corundum (alumina), substitutional Fe on the Al site, 1×10^20 uncharged defects per cm³, each with 5 unpaired electrons, mean over directions by PBEsol (partly with r²SCAN force constants) + T-matrix and Boltzmann transport (remark: the same calculation in r2SCAN missed its lab check; leaves out scattering by the defect's spin or reorientation) -> phonon thermal conductivity kph at 300 K for a Casimir length of 20 nm 11.5 W/mK, phonon thermal conductivity kph at 300 K for a Casimir length of 100 nm 18.3 W/mK, phonon thermal conductivity kph at 300 K for a Casimir length of 1000 nm 26.7 W/mK
the Sc-rich antiphase boundary on (1 0 0) with displacement vector 1/2[1 -1 0] in L12 Al3Sc by r2SCAN -> largest void radius, taken to atomic centers with no atomic radius subtracted 2.05 Å
reaction MoH2(EtCp)2* → MoH(EtCp)2* + H* on Mo(110) by rev-vdW-DF2 (remark: this method missed its lab check; it probably has a faster way to split) -> ETS − EIS, with the adsorbed reactant as initial state 0.16 eV, transition-state energy referenced to the vapour-phase reactant -4.62 eV
bare m-HfO2(001) with adsorbed WF6, molecular adsorbate, areal density 0.95 nm⁻² by ωB97M-V//r²SCAN+rVV10 (remark: not checked against measurements; the surface is metastable, as it has a lower form; at best metastable, as a reacted form is lower in r2SCAN+rVV10; a bond of the surface opens) -> energy of adsorption, negative when adsorption is favorable -3.79 eV
H-terminated Si(100)-(2×1), one H per dimer atom, etch step H2O2(g) → H2O (near the surface, with no covalent bond to it) + O (on its neighbour Si and the site's own Si), with the surface's Si-Si (the named bond) parted (the first reaction of H2O2 near the Si-Si back bond of (*Si)2Si(OH)2; once the site has reacted with 1 H2O), 1.18 nm² supercell by rev-vdW-DF2//r²SCAN+rVV10 (remark: r2SCAN+rVV10 missed its lab check on barriers; another bond may react more easily) -> activation barrier relative to the adsorbed state 0.62 eV, transition state energy with respect to the separated reactants 0.06 eV, transition-state energy relative to the final state, ETS − EFS 5.47 eV
polar Pca2₁ phase of Hf0.5Zr0.5O2 with 6.25 cat.% Ge, mechanically free, single SQS configuration Hf15Zr15Ge2O64, uniform polarization flip, spacer layers turn polar and polar layers turn into spacers by r²SCAN+rVV10 -> average anion displacement relative to the cations 0.478 Å, effective anion charge averaged over the switching path -1.93 e
Ba2Mg17 (space group R-3m, No. 166), after r2SCAN structural relaxation by r²SCAN + Boltzmann transport with a constant relaxation time (remark: this method missed its lab check on Hall coefficients for a constant mean free path) -> normal Hall coefficient at 295 K (low field along a, negative for n-type conduction) 1.73 ×10⁻¹⁰ m³/C, weak-field ordinary Hall constant at 295 K for a c-axis field (positive if hole-like) 6.41 ×10⁻¹⁰ m³/C, orientationally averaged weak-field ordinary Hall coefficient at 295 K 3.29 ×10⁻¹⁰ m³/C
zinc-blende AlP (space group F-43m), Zn on Al's site, charge -1, no free-carrier scattering, 1e20 defects/cm³ by PBEsol (partly with r²SCAN force constants) + T-matrix and Boltzmann transport (remark: the same calculation in r2SCAN missed its lab check on dopants that give free carriers; the defect's scattering is probably a little low) -> κL reduction at 300 K 42 %, additional thermal resistivity at 300 K 8.6 m K/kW
low-cristobalite SiO2(101) (single-silanol coverage: 4.9 nm⁻²), band of the bend of OH bonded to Si (the lower in wavenumber of 2 such; one mode per cell) at the reacting site after the step O-HfCl3* + NH3 → O-HfCl2(NH2)* + HCl (earlier: HfCl4 binds at O-H and loses Cl as HCl), 1.6 nm² surface cell by PBEsol (remark: such values missed their lab check in r2SCAN+rVV10; the product may have lower forms; less sure, as it couples to atoms that were held) -> vibrational frequency in the harmonic approximation 873 1/cm
fluorine at the coincidence-lattice interface between Mo(110) and the Si-terminated (111) face of cubic 3C-SiC, 1 solute per 0.84 nm², 6:5 surface unit cell match, twist angle 19.5°, SiC strain 2.3% and 0.2% by r2SCAN (remark: not checked against measurements; an idealized interface, with no sites tried inside the SiC) -> E_seg^FS, solute from a bulk substitutional site in Mo to the Mo fracture surface (negative = binding) -5.99 eV
elementary step SiClN(CH3)2* + * → N(CH3)2* + SiCl* on Si-terminated TaSi2(10-12) by optB88-vdW//rev-vdW-DF2 (remark: not checked against measurements) -> energy of reaction with all species adsorbed separately -0.20 eV
gaseous GaCl(NH3), name: amminechlorogallium by ωB97X-D3(BJ) -> ZPE 1.038 eV, smallest harmonic wavenumber 27 1/cm, ω_max (harmonic) 3635 1/cm